First-principles data

formula  space group  case  functional  remark  result
gas-phase formation of WOClF3 and HF from WOF4 and HCl by protonolysis  -  -  PW6B95-D3(BJ)//ωB97X-D3(BJ)  the same calculation in ωB97M-V missed its lab check on activation energies  enthalpy of activation at 298 K (singlet pathway, from separated reactants) 47.6 kJ/mol
bare W(110) surface  -  reaction [C11H19O2]* + Hf(NMe2)4 → NMe2* + [C11H19O2]Hf(NMe2)3* (Hf(NMe2)4 = tetrakis(dimethylamido)hafnium) at a full inhibitor layer of 2,2,6,6-tetramethyl-3,5-heptanedione (enol) (bound by Hthd → C11H19O2* + ½ H2; 1.3 per nm²), supercell area 1.48 nm², p_gas = 10 Pa  transition-state theory on rev-vdW-DF2//r2SCAN+rVV10  not checked against measurements; from a constrained structure, not a true saddle; with estimated vibrations  log10 of the forward rate constant from the adsorbed state (s⁻¹) at 250 °C -39.4
O_i near the a-Al2O3/a-InGaZnO4 interface  -  depth of 1.5 Å in amorphous InGaZnO4 from interface 1, 1 O neighbor(s) in charge state +2, 1 Al and 1 Ga neighbor(s) in charge state -2, EF = E_VBM of a-InGaZnO4, referenced to molecular O2  HISS  one site in one model; not checked against measurements  formation energy (q = +2) -2.02 eV; formation energy (q = 0) 1.67 eV
a-InGaZnO (In:Ga:Zn = 1:1:2)  -  In atom (bonded to 5 O; 3.92 Å from the defect) at interstitial H (charge -1; as a hydroxyl; nearest metals Zn at 2.3 Å, Zn at 2.4 Å, In at 2.5 Å, Zn at 2.8 Å and Zn at 3.1 Å)  LAK on r2SCAN geometries  such values missed their lab check, which had only other elements; a learned potential made the glass; metals trap two of the electrons, and in HSE06 such forms are almost never as stable as charge +1; the sign means little, as η is near 1  ¹¹⁵In quadrupolar coupling constant C_Q 210 MHz
hydrogenated amorphous silicon carbide (SiC:H) with 42% H (modelled as Si40C44H60)  -  reaction Si-C + NH3 → Si-NH2 + H-C of one molecule with one Si-C bond, at one 1.92 Å bond picked for a low transition state, with the attacked Si bonded to 1 H and 3 C, and the leaving C to 4 Si at angles of 82°, 110° and 130° to the bond  rev-vdW-DF2 on r2SCAN+rVV10 geometries  the same calculation in r2SCAN+rVV10 missed its lab check on reaction energies; the glass is a bond-switching model; the molecule falls apart with no barrier  overall reaction energy from the free gas molecule and guest-free glass to the product (negative if downhill) -0.28 eV
alpha-Al2O3  R-3c  Br on O's site, net spin 2 μB at charge +3 and 1 μB at charge +2  DFT-HSE06  one charge is never the lowest (negative U); the spin is unsure; such values missed their lab check  Franck–Condon shift dFC in charge state +3, from the geometry of charge state +2 1.21 eV; dimensionless Huang–Rhys coupling constant S for the defect relaxing in charge state +3 from its charge +2 geometry 22; effective phonon energy ħΩ in charge state +3, along the +3/+2 configuration coordinate 44 meV; Franck–Condon shift dFC in charge state +2, from the geometry of charge state +3 1.32 eV; dimensionless Huang–Rhys coupling constant S for the defect relaxing in charge state +2 from its charge +3 geometry 23; effective phonon energy ħΩ in charge state +2, along the +3/+2 configuration coordinate 49 meV
clean Si(100)-p(2×2) surface with asymmetric dimers  -  C atom (in CH3S; bonded to 3 H and S) of reacted MeSH (split into CH3S (on Si) and H (on Si)), areal coverage of 0.85 per square nanometer  r2SCAN ΔSCF on r2SCAN+rVV10 geometries  not checked against measurements; other products may be lower  core-level C 1s binding-energy shift (relative to C bonded to 3 H and S in gaseous MeSH) -1.50 eV; initial-state part of the C 1s shift (relative to C bonded to 3 H and S in gaseous MeSH) 0.64 eV; final-state (screening) part of the C 1s shift (relative to C bonded to 3 H and S in gaseous MeSH) -2.14 eV
methylated a-SiO2 (SiOCH model) with 2.8 Si-CH3 and 1.4 OH per nm²  -  N,N-dimethylaniline adsorbed, 1.45 nm² supercell  r2SCAN+rVV10  one patch of a glass that a learned potential made; the slab may have a lower form  shift in the slab cell's dipole moment caused by adsorption (positive end towards vacuum counted as positive) 0.24 e Å; zero-point correction to the adsorption energy, ΔE_ZPE 0.05 eV; ΔS_ads^harm at 250 °C, 1 bar -195 J/(mol K)